{"formula": "lutetium niobate", "sg": "C2/m, #12", "xc": "r²SCAN", "mean surface energy of the equilibrium shape [J/m²]": 0.75, "share of the equilibrium shape on its main form of face [%]": 44, "flatness of the equilibrium shape": 1.11, "elongation of the equilibrium shape": 1.29, "sphericity of the equilibrium shape": 0.84, "formation energy of a 5 nm particle [eV per atom]": -3.236}